First-principles data

Crystal & System & Theory & Remark & Result \\
\hline
non-crystalline In-Ga oxide of metal composition In:Ga = 1:5 & O atom (bonded to 1 In and 2 Ga; 2.81 Å from the defect) at an O vacancy holding one H (charge -1; as H on metal; the missing O was bonded to 1 In and 2 Ga; nearest metals In at 1.8 Å, Ga at 2.0 Å, Ga at 2.2 Å, Ga at 3.3 Å and Ga at 3.5 Å) & DFT (r2SCAN) & not checked against measurements; a learned potential made the glass; metals trap two of the electrons, and in HSE06 such forms are almost never as stable as charge +1; without the cell's charged background, about 0.2 eV higher per unit of positive charge; with the core hole its sign may differ & initial-state O 1s core-level binding energy shift relative to the O average in the defect-free film -0.39 eV; initial-state O 1s core-level binding energy shift relative to the same atom in the defect-free structure 0.04 eV \\
amorphous mixed oxide of indium, gallium and zinc in the atomic proportions 2:1:2 & O atom (bonded to 1 In, 1 Ga and 1 Zn; to 1 In, 1 Ga and 2 Zn without the defect; 3.64 Å from the defect) at interstitial H (charge -1; as a hydroxyl; nearest metals Zn at 2.6 Å, Zn at 2.7 Å, In at 2.7 Å, Ga at 3.0 Å and Zn at 3.2 Å) & DFT (r2SCAN) & not checked against measurements; a learned potential made the glass; it may ionize in a larger cell; metals trap two of the electrons, and in HSE06 such forms are almost never as stable as charge +1; includes a lasting rearrangement of the glass; without the cell's charged background, about 0.2 eV higher per unit of positive charge; with the core hole its sign may differ & initial-state O 1s core-level binding energy shift relative to the O average in the defect-free film 0.01 eV; initial-state O 1s core-level binding energy shift relative to the same atom in the defect-free structure -0.38 eV \\
amorphous mixed oxide of indium, gallium and zinc in the atomic proportions 1:3:2 & O atom (bonded to 2 Ga and 1 Zn; 2.83 Å from the defect) at an O vacancy holding two H (charge +2; as one H on metal and a hydroxyl; the missing O was bonded to 1 Ga and 3 Zn; nearest metals Zn at 1.8 Å, Zn at 1.9 Å, Ga at 2.2 Å, Zn at 2.9 Å and Ga at 3.3 Å) & DFT (r2SCAN) & not checked against measurements; a learned potential made the glass; without the cell's charged background, about 0.2 eV higher per unit of positive charge; with the core hole its sign may differ & initial-state O 1s core-level binding energy shift relative to the O average in the defect-free film -0.02 eV; initial-state O 1s core-level binding energy shift relative to the same atom in the defect-free structure 0.08 eV \\
amorphous In-Zn oxide (In:Zn = 1:2) & O atom (bonded to 2 In and 2 Zn; 2.69 Å from the defect) at an O vacancy (charge +2; the missing O was bonded to 1 In and 3 Zn; nearest metals Zn at 2.3 Å, In at 2.4 Å, Zn at 2.8 Å, Zn at 2.9 Å and Zn at 3.0 Å) & DFT (r2SCAN) & not checked against measurements; a learned potential made the glass; without the cell's charged background, about 0.2 eV higher per unit of positive charge; with the core hole its sign may differ & initial-state O 1s core-level binding energy shift relative to the O average in the defect-free film 0.63 eV; initial-state O 1s core-level binding energy shift relative to the same atom in the defect-free structure 0.57 eV \\
amorphous Ga-Zn oxide (Ga:Zn = 5:1) & O atom (neighbours Ga at 1.85 Å (which has 4 O), Ga at 1.89 Å (5 O), Ga at 2.06 Å (6 O)), defect-free, quenched sample 6 & DFT (r2SCAN) & not checked against measurements; a learned potential made the glass & initial-state O 1s core-level binding energy shift relative to the O average in the defect-free film -0.42 eV \\
amorphous mixed oxide of indium, gallium and zinc in the atomic proportions 1:2:1 & O atom (bonded to 1 In, 1 Ga and 1 Zn; 2.67 Å from the defect) at an O vacancy with one H 3.5 Å away (charge -1; as H on metal; the missing O was bonded to 1 In and 2 Ga; the metals nearest to the vacant site are In at 1.5 Å, Ga at 1.7 Å, In at 2.6 Å, Ga at 2.9 Å and Ga at 3.2 Å) & DFT (r2SCAN) & not checked against measurements; a learned potential made the glass; metals trap two of the electrons, and in HSE06 such forms are almost never as stable as charge +1; without the cell's charged background, about 0.2 eV higher per unit of positive charge; with the core hole its sign may differ & initial-state O 1s core-level binding energy shift relative to the O average in the defect-free film 0.03 eV; initial-state O 1s core-level binding energy shift relative to the same atom in the defect-free structure -0.06 eV \\
amorphous mixed oxide of indium, gallium and zinc in the atomic proportions 2:3:1 & O atom (bonded to 3 Ga; 2.35 Å from the defect) at an O vacancy (charge +2; the missing O was bonded to 2 Ga and 1 Zn; nearest metals Ga at 2.0 Å, Zn at 2.1 Å, Zn at 2.7 Å, Ga at 3.2 Å and Ga at 3.2 Å) & DFT (r2SCAN) & not checked against measurements; a learned potential made the glass; includes a lasting rearrangement of the glass; without the cell's charged background, about 0.2 eV higher per unit of positive charge; with the core hole its sign may differ & initial-state O 1s core-level binding energy shift relative to the O average in the defect-free film 1.17 eV; initial-state O 1s core-level binding energy shift relative to the same atom in the defect-free structure 0.43 eV \\
amorphous In-Ga oxide (In:Ga = 1:1) & O atom (bonded to 2 In and 2 Ga; 3.76 Å from the defect) at interstitial H (charge -1; as a hydroxyl; nearest metals Ga at 2.4 Å, In at 2.7 Å, In at 2.8 Å, Ga at 3.0 Å and Ga at 3.1 Å) & DFT (r2SCAN) & not checked against measurements; a learned potential made the glass; it may ionize in a larger cell; metals trap two of the electrons, and in HSE06 such forms are almost never as stable as charge +1; without the cell's charged background, about 0.2 eV higher per unit of positive charge; with the core hole its sign may differ & initial-state O 1s core-level binding energy shift relative to the O average in the defect-free film -0.04 eV; initial-state O 1s core-level binding energy shift relative to the same atom in the defect-free structure -0.02 eV \\
amorphous mixed oxide of indium, gallium and zinc in the atomic proportions 1:4:1 & O atom (neighbours Ga at 1.91 Å (which has 5 O), Ga at 1.97 Å (6 O), Ga at 2.02 Å (5 O), Zn at 2.17 Å (5 O)), defect-free, quenched sample 7 & DFT (r2SCAN) & not checked against measurements; a learned potential made the glass & initial-state O 1s core-level binding energy shift relative to the O average in the defect-free film -0.63 eV \\
non-crystalline In-Zn oxide of metal composition In:Zn = 2:1 & O atom (bonded to 2 In and 2 Zn; 2.95 Å from the defect) at interstitial H (charge -1; as H on metal; nearest metals Zn at 1.7 Å, In at 1.9 Å, In at 2.7 Å, In at 3.1 Å and In at 3.2 Å) & DFT (r2SCAN) & not checked against measurements; a learned potential made the glass; usually not the lowest form at this charge; without the cell's charged background, about 0.2 eV higher per unit of positive charge; with the core hole its sign may differ & initial-state O 1s core-level binding energy shift relative to the O average in the defect-free film -0.43 eV; initial-state O 1s core-level binding energy shift relative to the same atom in the defect-free structure 0.14 eV \\
amorphous mixed oxide of indium, gallium and zinc in the atomic proportions 4:1:1 & O atom (bonded to 4 In; 2.99 Å from the defect) at interstitial H (charge -1; as H on metal; nearest metals In at 1.8 Å, In at 2.1 Å, Zn at 3.0 Å, In at 3.1 Å and In at 3.4 Å) & DFT (r2SCAN) & not checked against measurements; a learned potential made the glass; usually not the lowest form at this charge; without the cell's charged background, about 0.2 eV higher per unit of positive charge; with the core hole its sign may differ & initial-state O 1s core-level binding energy shift relative to the O average in the defect-free film -0.04 eV; initial-state O 1s core-level binding energy shift relative to the same atom in the defect-free structure -0.09 eV \\
non-crystalline Ga-Zn oxide of metal composition Ga:Zn = 1:2 & O atom (bonded to 4 Zn; 2.98 Å from the defect) at an O vacancy holding one H (charge -1; as H on metal; the missing O was bonded to 1 Ga and 3 Zn; nearest metals Zn at 1.3 Å, Ga at 1.7 Å, Zn at 2.0 Å, Zn at 2.1 Å and Zn at 3.2 Å) & DFT (r2SCAN) & not checked against measurements; a learned potential made the glass; it may ionize in a larger cell; metals trap two of the electrons, and in HSE06 such forms are almost never as stable as charge +1; without the cell's charged background, about 0.2 eV higher per unit of positive charge; with the core hole its sign may differ & initial-state O 1s core-level binding energy shift relative to the O average in the defect-free film -0.10 eV; initial-state O 1s core-level binding energy shift relative to the same atom in the defect-free structure 0.07 eV \\
non-crystalline In-Ga oxide of metal composition In:Ga = 1:2 & O atom (bonded to 3 Ga; 2.88 Å from the defect) at interstitial H (charge -1; as a hydroxyl; nearest metals Ga at 2.3 Å, Ga at 2.4 Å, Ga at 2.6 Å, Ga at 3.0 Å and In at 3.3 Å) & DFT (r2SCAN) & not checked against measurements; a learned potential made the glass; metals trap two of the electrons, and in HSE06 such forms are almost never as stable as charge +1; without the cell's charged background, about 0.2 eV higher per unit of positive charge; with the core hole its sign may differ & initial-state O 1s core-level binding energy shift relative to the O average in the defect-free film 0.39 eV; initial-state O 1s core-level binding energy shift relative to the same atom in the defect-free structure 0.63 eV \\
amorphous mixed oxide of indium, gallium and zinc in the atomic proportions 1:1:4 & O atom (bonded to 1 In and 2 Zn; 3.01 Å from the defect) at an O vacancy holding two H (charge 0; as two H on metals; the missing O was bonded to 1 In, 1 Ga and 2 Zn; nearest metals Ga at 1.8 Å, Zn at 2.1 Å, In at 2.4 Å, Zn at 2.6 Å and Ga at 3.3 Å) & DFT (r2SCAN) & not checked against measurements; a learned potential made the glass; with the core hole its sign may differ & initial-state O 1s core-level binding energy shift relative to the O average in the defect-free film -0.06 eV; initial-state O 1s core-level binding energy shift relative to the same atom in the defect-free structure 0.07 eV \\
amorphous mixed oxide of indium, gallium and zinc in the atomic proportions 3:1:1 & O atom (bonded to 3 In and 1 Ga; 3.08 Å from the defect) at an O vacancy holding one H (charge -1; as H on metal; the missing O was bonded to 4 In; nearest metals In at 2.2 Å, In at 2.3 Å, In at 2.5 Å, In at 2.6 Å and Ga at 3.5 Å) & DFT (r2SCAN) & not checked against measurements; a learned potential made the glass; it may ionize in a larger cell; metals trap two of the electrons, and in HSE06 such forms are almost never as stable as charge +1; without the cell's charged background, about 0.2 eV higher per unit of positive charge; with the core hole its sign may differ & initial-state O 1s core-level binding energy shift relative to the O average in the defect-free film 0.64 eV; initial-state O 1s core-level binding energy shift relative to the same atom in the defect-free structure 0.08 eV \\
a-Ga$_2$O$_3$ & O atom (bonded to 3 Ga; 3.66 Å from the defect) at an O vacancy holding one H (charge -1; as H on metal; the missing O was bonded to 3 Ga; nearest metals Ga at 1.9 Å, Ga at 1.9 Å, Ga at 2.0 Å, Ga at 2.6 Å and Ga at 3.2 Å) & DFT (r2SCAN) & not checked against measurements; a learned potential made the glass; metals trap two of the electrons; without the cell's charged background, about 0.2 eV higher per unit of positive charge; with the core hole its sign may differ & initial-state O 1s core-level binding energy shift relative to the O average in the defect-free film -0.19 eV; initial-state O 1s core-level binding energy shift relative to the same atom in the defect-free structure -0.50 eV \\
non-crystalline In-Ga oxide of metal composition In:Ga = 2:1 & O atom (bonded to 2 In and 1 Ga; to 2 In and 2 Ga without the defect; 3.19 Å from the defect) at an O vacancy holding two H (charge +2; as one H on metal and a hydroxyl; the missing O was bonded to 2 In and 1 Ga; nearest metals Ga at 1.9 Å, In at 2.2 Å, In at 2.2 Å, In at 3.4 Å and In at 3.7 Å) & DFT (r2SCAN) & not checked against measurements; a learned potential made the glass; without the cell's charged background, about 0.2 eV higher per unit of positive charge; with the core hole its sign may differ & initial-state O 1s core-level binding energy shift relative to the O average in the defect-free film 0.25 eV; initial-state O 1s core-level binding energy shift relative to the same atom in the defect-free structure 0.12 eV \\
amorphous mixed oxide of indium, gallium and zinc in the atomic proportions 10:1:1 & O atom (bonded to 3 In; 3.18 Å from the defect) at an O vacancy holding one H (charge +1; as H on metal; the missing O was bonded to 1 In, 1 Ga and 1 Zn; nearest metals Ga at 1.8 Å, Zn at 2.0 Å, In at 2.2 Å, In at 3.3 Å and In at 3.7 Å) & DFT (r2SCAN) & not checked against measurements; a learned potential made the glass; the structure isn't a minimum in HSE06; without the cell's charged background, about 0.2 eV higher per unit of positive charge; with the core hole its sign may differ & initial-state O 1s core-level binding energy shift relative to the O average in the defect-free film -0.60 eV; initial-state O 1s core-level binding energy shift relative to the same atom in the defect-free structure 0.20 eV \\
amorphous mixed oxide of indium, gallium and zinc in the atomic proportions 2:1:1 & O atom (bonded to 3 In and 1 Zn; 3.47 Å from the defect) at an O vacancy (charge +2; the missing O was bonded to 3 In and 1 Zn; nearest metals In at 2.2 Å, In at 2.4 Å, In at 2.4 Å, Zn at 2.9 Å and Ga at 3.5 Å) & DFT (r2SCAN) & not checked against measurements; a learned potential made the glass; includes a lasting rearrangement of the glass; without the cell's charged background, about 0.2 eV higher per unit of positive charge; with the core hole its sign may differ & initial-state O 1s core-level binding energy shift relative to the O average in the defect-free film 0.26 eV; initial-state O 1s core-level binding energy shift relative to the same atom in the defect-free structure 0.23 eV \\
amorphous mixed oxide of indium, gallium and zinc in the atomic proportions 3:2:1 & O atom (bonded to 1 In, 1 Ga and 1 Zn; 2.89 Å from the defect) at an O vacancy holding one H (charge -1; as H on metal; the missing O was bonded to 1 In, 2 Ga and 1 Zn; nearest metals Ga at 1.8 Å, Ga at 2.2 Å, In at 2.5 Å, Ga at 3.0 Å and Zn at 3.2 Å) & DFT (r2SCAN) & not checked against measurements; a learned potential made the glass; it may ionize in a larger cell; metals trap two of the electrons, and in HSE06 such forms are almost never as stable as charge +1; includes a lasting rearrangement of the glass; without the cell's charged background, about 0.2 eV higher per unit of positive charge; with the core hole its sign may differ & initial-state O 1s core-level binding energy shift relative to the O average in the defect-free film -0.60 eV; initial-state O 1s core-level binding energy shift relative to the same atom in the defect-free structure -0.23 eV \\
non-crystalline Ga-Zn oxide of metal composition Ga:Zn = 1:1 & O atom (bonded to 2 Ga and 1 Zn; 3.74 Å from the defect) at an O vacancy with one H 2.5 Å away (charge -1; as H on metal; the missing O was bonded to 1 Ga and 2 Zn; the metals nearest to the vacant site are Ga at 1.6 Å, Zn at 1.7 Å, Zn at 2.2 Å, Ga at 2.9 Å and Ga at 3.3 Å) & DFT (r2SCAN) & not checked against measurements; a learned potential made the glass; metals trap two of the electrons; without the cell's charged background, about 0.2 eV higher per unit of positive charge; with the core hole its sign may differ & initial-state O 1s core-level binding energy shift relative to the O average in the defect-free film -0.30 eV; initial-state O 1s core-level binding energy shift relative to the same atom in the defect-free structure -0.01 eV \\
a-In$_2$O$_3$ & O atom (bonded to 4 In; 3.56 Å from the defect) at interstitial H (charge -1; as a hydroxyl; nearest metals In at 2.6 Å, In at 2.7 Å, In at 2.8 Å, In at 3.5 Å and In at 3.6 Å) & DFT (r2SCAN) & not checked against measurements; a learned potential made the glass; the structure isn't a minimum in HSE06; it may ionize in a larger cell; metals trap two of the electrons, and in HSE06 such forms are almost never as stable as charge +1; includes a lasting rearrangement of the glass; without the cell's charged background, about 0.2 eV higher per unit of positive charge; with the core hole its sign may differ & initial-state O 1s core-level binding energy shift relative to the O average in the defect-free film -0.50 eV; initial-state O 1s core-level binding energy shift relative to the same atom in the defect-free structure 0.13 eV \\
non-crystalline Ga-Zn oxide of metal composition Ga:Zn = 1:5 & O atom (bonded to 3 Zn; to 4 Zn without the defect; 1.69 Å from the defect) at interstitial H (charge +1; as a hydroxyl; nearest metals Zn at 2.5 Å, Zn at 2.6 Å, Zn at 2.6 Å, Zn at 2.7 Å and Zn at 2.7 Å) & DFT (r2SCAN) & not checked against measurements; a learned potential made the glass; includes a lasting rearrangement of the glass; without the cell's charged background, about 0.2 eV higher per unit of positive charge; with the core hole its sign may differ & initial-state O 1s core-level binding energy shift relative to the O average in the defect-free film -0.17 eV; initial-state O 1s core-level binding energy shift relative to the same atom in the defect-free structure -0.20 eV \\
amorphous In-Ga-Zn oxide (In:Ga:Zn = 2:1:3) & O atom (bonded to 3 In and 1 Zn; 3.25 Å from the defect) at interstitial H (charge -1; as H on metal; nearest metals Ga at 1.6 Å, In at 2.1 Å, In at 2.9 Å, Zn at 3.4 Å and Ga at 3.7 Å) & DFT (r2SCAN) & not checked against measurements; a learned potential made the glass; usually not the lowest form at this charge; includes a lasting rearrangement of the glass; without the cell's charged background, about 0.2 eV higher per unit of positive charge; with the core hole its sign may differ & initial-state O 1s core-level binding energy shift relative to the O average in the defect-free film -0.20 eV; initial-state O 1s core-level binding energy shift relative to the same atom in the defect-free structure -0.15 eV \\